First-principles data

compound, symmetry, system, functional, frequency below which phonons contribute 50% of κL in 100 nm grains [cm⁻¹], frequency below which phonons contribute 90% of κL in 100 nm grains [cm⁻¹]
half-Heusler ZrIrAs, -, evaluated at temperature T = 600 K, r²SCAN, 85, 168
orthorhombic BiNiB₃O₇, Aem2, evaluated at temperature T = 600 K, r2SCAN+U, 159, 683